Ba2O6Ru (Cmcm, #63)
functional: r2SCAN
largest atomic magnetic moment: 1.04 μ_B
magnetic polarization J: 0.00 T
absolute spin polarisation at the Fermi level: 0.00 %
lowest energy among non-FM spin configurations, referenced to FM: -27 meV per magnetic atom

Cr2Mn3 (I4/mmm, #139), double counting: fixed, bands: r2scan, kelvin: 600
functional: r2SCAN+DMFT at 600 K with a fixed double counting, paramagnetic
band gap of the paramagnetic state from DMFT: 0.0 eV
largest PM-state long-lived site magnetic moment along one axis calculated with DMFT: 1.21 μ_B
largest instantaneous local magnetic moment along one axis from DMFT: 2.36 μ_B

CrS3Y (R3c, #161)
functional: r2SCAN
volume: 20.5 Å³/atom

NiZn3 (Pm-3m, #221), compare: mixture
functional: PBEsol against the same mixture relaxed again
formation energy with respect to competing phases (PBEsol): 39 meV atom⁻¹

PdTiS2 (R3m)
functional: r2SCAN+rVV10
volume: 17.0 Å³/atom

In3WO6 (R3)
functional: r2SCAN+U
volume: 13.0 Å³/atom

C4SbZr5 (P63/mmc, #194)
functional: r2SCAN
K0: 185 GPa

HoMn2FeB2 (P6/mmm)
functional: r2SCAN
volume: 11.9 Å³/atom

AgIn2SbTe2 (I-4m2, #119)
functional: r2SCAN+rVV10
remark: without spin-orbit coupling
theoretical band gap: 0.12 eV

BaF7FeZn (P21/c, #14)
functional: r2SCAN+U
crystallographic density Dx: 4.93 g/cm³
decomposition energy ΔEd (compound minus competing phases): -5 meV atom⁻¹

Au2O6RuSc (Cmmm, #65)
functional: r2SCAN
volume: 15.4 Å³/atom

CuSiF6·4H2O (P21/c)
functional: r2SCAN+U+rVV10
altermagnetic (AM) stabilisation energy ΔE = min(E_non-AM) − min(EAM): -0.1 meV per magnetic atom